1. [Fe(C<sub>3</sub>H<sub>11</sub>N<sub>2</sub>)(OH)(H<sub>2</sub>O)<sub>4</sub>]³⁺(aq), octahedral, sextet, ligand bound by 1 amine N, protonated at amine N; ligand, in any protonation state: 1,3-diaminopropane: B3LYP-D4/C-PCM with no outer waters d(Fe–N_amine) 2.137 Å, Fe–O distance to the hydroxido ligand 1.832 Å, r<sub>min</sub>(Fe–O<sub>water</sub>) 2.094 Å, d<sub>max</sub>(Fe–OH2) 2.182 Å
2. [Fe(C<sub>2</sub>H<sub>9</sub>N<sub>2</sub>)(OH)(H<sub>2</sub>O)<sub>4</sub>]³⁺(aq), octahedral, sextet, ligand bound by 1 amine N, protonated at amine N; ligand, in any protonation state: ethylenediamine: B3LYP-D4/C-PCM with no outer waters d(Fe–N_amine) 2.143 Å, Fe–O distance to the hydroxido ligand 1.850 Å, r<sub>min</sub>(Fe–O<sub>water</sub>) 2.083 Å, d<sub>max</sub>(Fe–OH2) 2.149 Å